Computed values

monoclinic Bi3Br2ISr6 (space group C2/m) by PET-OMat-S (machine-learned potential) => aggregate shear-wave velocity VS 1.474 km s⁻¹, ΘD (elastic) 142.6 K
orthorhombic As3Li2Ni4P (space group Amm2) by PET-OMat-S (machine-learned potential) => aggregate shear-wave velocity VS 1.913 km s⁻¹, ΘD (elastic) 261.6 K
trigonal CoNi3Pt2 (space group P3m1) by DFT (PBEsol) => aggregate shear-wave velocity VS 2.653 km s⁻¹, ΘD (elastic) 383.0 K
triclinic GeO7SiSnTi (space group P1) by DFT (PBEsol) => aggregate shear-wave velocity VS 3.482 km s⁻¹, ΘD (elastic) 501.8 K
orthorhombic AlIrRuTa (space group Pmmm) by DFT (PBEsol) => aggregate shear-wave velocity VS 2.700 km s⁻¹, ΘD (elastic) 368.1 K
monoclinic Ca3Ga2Pt4Sr (space group C2) by MACE-MPA-0 (machine-learned potential) => aggregate shear-wave velocity VS 2.016 km s⁻¹, ΘD (elastic) 238.1 K
tetragonal As6GeHf4Pb (space group I-42m) by MACE-MPA-0 (machine-learned potential) => aggregate shear-wave velocity VS 2.316 km s⁻¹, ΘD (elastic) 285.3 K
trigonal Al5GaN6 (space group P31m) by DFT (r2SCAN) => aggregate shear-wave velocity VS 5.865 km s⁻¹, ΘD (elastic) 882.8 K
monoclinic Br4CsK2Rb (space group P2/m) by hybrid DFT (HSE06) => aggregate shear-wave velocity VS 1.477 km s⁻¹, ΘD (elastic) 141.5 K
In4AlSb5 (space group I-4m2) by DFT (r2SCAN) => aggregate shear-wave velocity VS 2.132 km s⁻¹, ΘD (elastic) 218.1 K
Cs2RhClBr5 (space group I4mm) by DFT (PBEsol) => aggregate shear-wave velocity VS 1.066 km s⁻¹, ΘD (elastic) 112.2 K
Na2LaBiTeS3 (space group Pm) by PET-OMat-S (machine-learned potential) => aggregate shear-wave velocity VS 2.014 km s⁻¹, ΘD (elastic) 221.2 K
rhombohedral AlInO6SnSr (space group R3) by MACE-MPA-0+D3(BJ) (machine-learned potential) => aggregate shear-wave velocity VS 3.204 km s⁻¹, ΘD (elastic) 434.5 K
monoclinic B2Cu2S3Se (space group C2) by DFT (PBEsol) => aggregate shear-wave velocity VS 3.681 km s⁻¹, ΘD (elastic) 501.7 K
monoclinic Ag2CdSSe3Sn (space group Pm) by PET-OMAD-S (machine-learned potential) => aggregate shear-wave velocity VS 1.265 km s⁻¹, ΘD (elastic) 143.4 K
trigonal Al3As2Sb (space group P3m1) by DFT (PBEsol) => aggregate shear-wave velocity VS 2.996 km s⁻¹, ΘD (elastic) 340.1 K